DFT results

At the PBEsol ΔSCF on r²SCAN+rVV10 geometries level, a surface Zr atom (bonded to 8 O; 1.9 Å below the adsorbate-free surface's top heavy atom) beside reacted SiH2Cl2 (split into SiH2 (on O) and 2 × Cl (on Zr)) on surface-hydroxylated m-ZrO2(-111) (4.5 OH_br/nm²) (surface coverage 0.75 nm⁻²) (remark: its lab check passed, but had no case like this; other products may be lower; less sure for a transition metal in a compound) shows a Zr 3d5/2 binding energy shift relative to the substrate peak of 0.08 eV.